First-principles data

## FeSi-type PdAl, J ∥ [101̄] on (111), single crystal, Fuchs-Sondheimer-type diffuse surfaces with p = 0
r2SCAN + a Boltzmann size-effect model results
remark: not checked against measurements; its bulk resistivity comes from a calculation that missed its lab check; leaves out conduction by topological surface states
thin-film resistivity at 295 K (5 nm thick): 32.2 μΩ cm
thin-film resistivity at 295 K (10 nm thick): 22.8 μΩ cm
thin-film resistivity at 295 K (20 nm thick): 17.7 μΩ cm

## Al₈Mo₃ [C2/m], no grain boundaries, completely diffuse surface scattering, orientation average
RPBE + a Boltzmann size-effect model results
remark: not checked against measurements; its bulk resistivity comes from a calculation that missed its lab check; it has a gap in HSE06, so may be no metal
thin-film resistivity at 295 K (5 nm thick): 788 μΩ cm
thin-film resistivity at 295 K (10 nm thick): 556 μΩ cm
thin-film resistivity at 295 K (20 nm thick): 420 μΩ cm
thin-film resistivity at 295 K (50 nm thick): 324 μΩ cm

## δ-Ni₂Al₃, monocrystalline with (0001) top facet, current flow in the plane of that facet and normal to [112̄0], zero surface specularity
r2SCAN + a Boltzmann size-effect model results
remark: not checked against measurements; its bulk resistivity comes from a calculation that missed its lab check
thin-film resistivity at 295 K (5 nm thick): 13.4 μΩ cm
thin-film resistivity at 295 K (10 nm thick): 9.17 μΩ cm
thin-film resistivity at 295 K (20 nm thick): 6.80 μΩ cm

## TaPd₂ [Immm], J ∥ [010] on (100), single crystal, Fuchs-Sondheimer-type diffuse surfaces with p = 0
r2SCAN + a Boltzmann size-effect model results
remark: not checked against measurements; its bulk resistivity comes from a calculation that missed its lab check
thin-film resistivity at 295 K (5 nm thick): 20.9 μΩ cm
thin-film resistivity at 295 K (10 nm thick): 16.9 μΩ cm
thin-film resistivity at 295 K (20 nm thick): 14.7 μΩ cm

## Heusler Cu₂ZrAl [Fm3̄m], J ∥ [110] on (001), single crystal, Fuchs-Sondheimer-type diffuse surfaces with p = 0
r2SCAN + a Boltzmann size-effect model results
remark: not checked against measurements; its bulk resistivity comes from a calculation that missed its lab check
thin-film resistivity at 295 K (5 nm thick): 25.8 μΩ cm
thin-film resistivity at 295 K (10 nm thick): 21.5 μΩ cm
thin-film resistivity at 295 K (20 nm thick): 19.1 μΩ cm

## D022 NbPd3 [I4/mmm], (101) top surface, current along [010], single crystal with fully diffuse surfaces
r2SCAN + a Boltzmann size-effect model results
remark: not checked against measurements; its bulk resistivity comes from a calculation that missed its lab check
thin-film resistivity at 295 K (5 nm thick): 20.0 μΩ cm
thin-film resistivity at 295 K (10 nm thick): 16.0 μΩ cm
thin-film resistivity at 295 K (20 nm thick): 13.7 μΩ cm

## LiBi [P4/mmm], monocrystalline with (111) top facet, current flow in the plane of that facet and normal to [11̄0], zero surface specularity
r2SCAN + a Boltzmann size-effect model results
remark: not checked against measurements; its bulk resistivity comes from a calculation that missed its lab check
thin-film resistivity at 295 K (5 nm thick): 35.7 μΩ cm
thin-film resistivity at 295 K (10 nm thick): 27.5 μΩ cm
thin-film resistivity at 295 K (20 nm thick): 23.2 μΩ cm

## CsCl-type LuPd [Pm3̄m], no grain boundaries, completely diffuse surface scattering, orientation average
r2SCAN + a Boltzmann size-effect model results
remark: not checked against measurements; its bulk resistivity comes from a calculation that missed its lab check
thin-film resistivity at 295 K (5 nm thick): 16.2 μΩ cm
thin-film resistivity at 295 K (10 nm thick): 12.0 μΩ cm
thin-film resistivity at 295 K (20 nm thick): 9.78 μΩ cm
thin-film resistivity at 295 K (50 nm thick): 8.50 μΩ cm

## Au₃Cd [Pm3̄m], J ∥ [001] on (110), single crystal, Fuchs-Sondheimer-type diffuse surfaces with p = 0
r2SCAN + a Boltzmann size-effect model results
remark: not checked against measurements; its bulk resistivity comes from a calculation that missed its lab check
thin-film resistivity at 295 K (5 nm thick): 15.7 μΩ cm
thin-film resistivity at 295 K (10 nm thick): 10.9 μΩ cm
thin-film resistivity at 295 K (20 nm thick): 8.44 μΩ cm

## hcp Re [P6₃/mmc], J ∥ [1̄21̄0] on (101̄0), single crystal, Fuchs-Sondheimer-type diffuse surfaces with p = 0
PBEsol + a Boltzmann size-effect model results
remark: the lattice has imaginary phonons at 295 K in one or more functionals
thin-film resistivity at 295 K (5 nm thick): 20.7 μΩ cm
thin-film resistivity at 295 K (10 nm thick): 17.3 μΩ cm
thin-film resistivity at 295 K (20 nm thick): 15.6 μΩ cm

## LiCu2Ge [Fm-3m], (111) top surface, current along [10-1], single crystal with fully diffuse surfaces
r2SCAN + a Boltzmann size-effect model results
remark: not checked against measurements; its bulk resistivity comes from a calculation that missed its lab check
thin-film resistivity at 295 K (5 nm thick): 16.5 μΩ cm
thin-film resistivity at 295 K (10 nm thick): 11.8 μΩ cm
thin-film resistivity at 295 K (20 nm thick): 9.33 μΩ cm

## hexagonal ReB2 [P63/mmc], averaged over orientations, single crystal with fully diffuse surfaces
PBEsol + a Boltzmann size-effect model results
remark: not checked against measurements; its bulk resistivity comes from a calculation that missed its lab check
thin-film resistivity at 295 K (5 nm thick): 22.4 μΩ cm
thin-film resistivity at 295 K (10 nm thick): 15.9 μΩ cm
thin-film resistivity at 295 K (20 nm thick): 12.3 μΩ cm
thin-film resistivity at 295 K (50 nm thick): 10.1 μΩ cm

## YPd₂Si₂ [I4/mmm], J ∥ [100] on (001), single crystal, Fuchs-Sondheimer-type diffuse surfaces with p = 0
r2SCAN + a Boltzmann size-effect model results
remark: not checked against measurements; its bulk resistivity comes from a calculation that missed its lab check
thin-film resistivity at 295 K (5 nm thick): 36.6 μΩ cm
thin-film resistivity at 295 K (10 nm thick): 29.4 μΩ cm
thin-film resistivity at 295 K (20 nm thick): 25.1 μΩ cm

## rock-salt TiN [Fm-3m], averaged over orientations, single crystal with fully diffuse surfaces
RPBE + a Boltzmann size-effect model results
remark: not checked against measurements; its bulk resistivity comes from a calculation that missed its lab check
thin-film resistivity at 295 K (5 nm thick): 24.0 μΩ cm
thin-film resistivity at 295 K (10 nm thick): 20.8 μΩ cm
thin-film resistivity at 295 K (20 nm thick): 19.3 μΩ cm
thin-film resistivity at 295 K (50 nm thick): 18.5 μΩ cm

## L21 Cu₂TiAl, monocrystalline with (110) top facet, current flow in the plane of that facet and normal to [11̄0], zero surface specularity
r2SCAN + a Boltzmann size-effect model results
remark: not checked against measurements; its bulk resistivity comes from a calculation that missed its lab check
thin-film resistivity at 295 K (5 nm thick): 22.6 μΩ cm
thin-film resistivity at 295 K (10 nm thick): 19.3 μΩ cm
thin-film resistivity at 295 K (20 nm thick): 17.4 μΩ cm

## orthorhombic Ni₂Si, J ∥ [010] on (100), single crystal, Fuchs-Sondheimer-type diffuse surfaces with p = 0
r2SCAN + a Boltzmann size-effect model results
remark: not checked against measurements; its bulk resistivity comes from a calculation that missed its lab check
thin-film resistivity at 295 K (5 nm thick): 29.3 μΩ cm
thin-film resistivity at 295 K (10 nm thick): 23.0 μΩ cm
thin-film resistivity at 295 K (20 nm thick): 19.7 μΩ cm

## Pt₂CdZn [P4/mmm], no grain boundaries, completely diffuse surface scattering, orientation average
RPBE + a Boltzmann size-effect model results
remark: not checked against measurements; its bulk resistivity comes from a calculation that missed its lab check
thin-film resistivity at 295 K (5 nm thick): 14.6 μΩ cm
thin-film resistivity at 295 K (10 nm thick): 9.83 μΩ cm
thin-film resistivity at 295 K (20 nm thick): 7.15 μΩ cm
thin-film resistivity at 295 K (50 nm thick): 5.35 μΩ cm

## C49 ZrSi₂, no grain boundaries, completely diffuse surface scattering, orientation average
r2SCAN+SOC + a Boltzmann size-effect model results
remark: not checked against measurements; its bulk resistivity comes from a calculation that missed its lab check
thin-film resistivity at 295 K (5 nm thick): 46.8 μΩ cm
thin-film resistivity at 295 K (10 nm thick): 34.1 μΩ cm
thin-film resistivity at 295 K (20 nm thick): 27.1 μΩ cm
thin-film resistivity at 295 K (50 nm thick): 22.8 μΩ cm

## fcc Cu, no grain boundaries, completely diffuse surface scattering, orientation average
r2SCAN + a Boltzmann size-effect model results
thin-film resistivity at 295 K (5 nm thick): 7.07 μΩ cm
thin-film resistivity at 295 K (10 nm thick): 4.60 μΩ cm
thin-film resistivity at 295 K (20 nm thick): 3.21 μΩ cm
thin-film resistivity at 295 K (50 nm thick): 2.28 μΩ cm

## D019 Al₃Y, no grain boundaries, completely diffuse surface scattering, orientation average
r2SCAN+SOC + a Boltzmann size-effect model results
remark: not checked against measurements; its bulk resistivity comes from a calculation that missed its lab check
thin-film resistivity at 295 K (5 nm thick): 39.1 μΩ cm
thin-film resistivity at 295 K (10 nm thick): 29.1 μΩ cm
thin-film resistivity at 295 K (20 nm thick): 23.6 μΩ cm
thin-film resistivity at 295 K (50 nm thick): 20.2 μΩ cm

## AuCd-type MoPt, no grain boundaries, completely diffuse surface scattering, orientation average
RPBE + a Boltzmann size-effect model results
remark: not checked against measurements; its bulk resistivity comes from a calculation that missed its lab check
thin-film resistivity at 295 K (5 nm thick): 39.2 μΩ cm
thin-film resistivity at 295 K (10 nm thick): 32.7 μΩ cm
thin-film resistivity at 295 K (20 nm thick): 29.5 μΩ cm
thin-film resistivity at 295 K (50 nm thick): 27.7 μΩ cm

## ε-Ti₂N, monocrystalline with (100) top facet, current flow in the plane of that facet and normal to [001], zero surface specularity
r2SCAN + a Boltzmann size-effect model results
remark: not checked against measurements; its bulk resistivity comes from a calculation that missed its lab check
thin-film resistivity at 295 K (5 nm thick): 53.7 μΩ cm
thin-film resistivity at 295 K (10 nm thick): 45.5 μΩ cm
thin-film resistivity at 295 K (20 nm thick): 41.3 μΩ cm

## Li₂AuIn [F4̄3m], monocrystalline with (111) top facet, current flow in the plane of that facet and normal to [101̄], zero surface specularity
r2SCAN + a Boltzmann size-effect model results
remark: not checked against measurements; its bulk resistivity comes from a calculation that missed its lab check
thin-film resistivity at 295 K (5 nm thick): 18.5 μΩ cm
thin-film resistivity at 295 K (10 nm thick): 13.7 μΩ cm
thin-film resistivity at 295 K (20 nm thick): 11.2 μΩ cm

## CuAu-type MgIn, no grain boundaries, completely diffuse surface scattering, orientation average
PBEsol + a Boltzmann size-effect model results
remark: not checked against measurements; its bulk resistivity comes from a calculation that missed its lab check
thin-film resistivity at 295 K (5 nm thick): 12.9 μΩ cm
thin-film resistivity at 295 K (10 nm thick): 9.15 μΩ cm
thin-film resistivity at 295 K (20 nm thick): 7.12 μΩ cm
thin-film resistivity at 295 K (50 nm thick): 5.89 μΩ cm

## rocksalt TaC, J ∥ [110] on (001), single crystal, Fuchs-Sondheimer-type diffuse surfaces with p = 0
r2SCAN + a Boltzmann size-effect model results
remark: not checked against measurements; its bulk resistivity comes from a calculation that missed its lab check; the phonons aren't converged
thin-film resistivity at 295 K (5 nm thick): 25.3 μΩ cm
thin-film resistivity at 295 K (10 nm thick): 23.1 μΩ cm
thin-film resistivity at 295 K (20 nm thick): 22.0 μΩ cm

## MgAl₂ [I4₁/amd], monocrystalline with (111) top facet, current flow in the plane of that facet and normal to [11̄0], zero surface specularity
r2SCAN + a Boltzmann size-effect model results
remark: not checked against measurements; its bulk resistivity comes from a calculation that missed its lab check
thin-film resistivity at 295 K (5 nm thick): 15.7 μΩ cm
thin-film resistivity at 295 K (10 nm thick): 11.1 μΩ cm
thin-film resistivity at 295 K (20 nm thick): 8.65 μΩ cm

## CrB-type ZrAl [Cmcm], (100) top surface, current along [001], single crystal with fully diffuse surfaces
r2SCAN + a Boltzmann size-effect model results
remark: not checked against measurements; its bulk resistivity comes from a calculation that missed its lab check
thin-film resistivity at 295 K (5 nm thick): 58.6 μΩ cm
thin-film resistivity at 295 K (10 nm thick): 50.5 μΩ cm
thin-film resistivity at 295 K (20 nm thick): 46.2 μΩ cm

## L12 Al₃Lu [Pm3̄m], monocrystalline with (110) top facet, current flow in the plane of that facet and normal to [001], zero surface specularity
r2SCAN + a Boltzmann size-effect model results
remark: not checked against measurements; its bulk resistivity comes from a calculation that missed its lab check
thin-film resistivity at 295 K (5 nm thick): 16.8 μΩ cm
thin-film resistivity at 295 K (10 nm thick): 12.1 μΩ cm
thin-film resistivity at 295 K (20 nm thick): 9.44 μΩ cm

## Ta₂N [P3̄m1], monocrystalline with (101̄0) top facet, current flow in the plane of that facet and normal to [1̄21̄0], zero surface specularity
r2SCAN + a Boltzmann size-effect model results
remark: not checked against measurements; its bulk resistivity comes from a calculation that missed its lab check
thin-film resistivity at 295 K (5 nm thick): 19.7 μΩ cm
thin-film resistivity at 295 K (10 nm thick): 16.0 μΩ cm
thin-film resistivity at 295 K (20 nm thick): 14.3 μΩ cm

## NiAs-type CuSn, J ∥ [1̄21̄0] on (101̄0), single crystal, Fuchs-Sondheimer-type diffuse surfaces with p = 0
r2SCAN + a Boltzmann size-effect model results
remark: not checked against measurements; its bulk resistivity comes from a calculation that missed its lab check
thin-film resistivity at 295 K (5 nm thick): 13.2 μΩ cm
thin-film resistivity at 295 K (10 nm thick): 9.63 μΩ cm
thin-film resistivity at 295 K (20 nm thick): 7.58 μΩ cm

## B20 PtAl [P2₁3], no grain boundaries, completely diffuse surface scattering, orientation average
PBEsol + a Boltzmann size-effect model results
remark: not checked against measurements; its bulk resistivity comes from a calculation that missed its lab check; leaves out conduction by topological surface states
thin-film resistivity at 295 K (5 nm thick): 58.4 μΩ cm
thin-film resistivity at 295 K (10 nm thick): 42.1 μΩ cm
thin-film resistivity at 295 K (20 nm thick): 33.0 μΩ cm
thin-film resistivity at 295 K (50 nm thick): 27.2 μΩ cm

## CaCu5-type SrCu₅ [P6/mmm], J ∥ [0001] on (101̄0), single crystal, Fuchs-Sondheimer-type diffuse surfaces with p = 0
r2SCAN + a Boltzmann size-effect model results
remark: not checked against measurements; its bulk resistivity comes from a calculation that missed its lab check
thin-film resistivity at 295 K (5 nm thick): 11.6 μΩ cm
thin-film resistivity at 295 K (10 nm thick): 9.27 μΩ cm
thin-film resistivity at 295 K (20 nm thick): 8.04 μΩ cm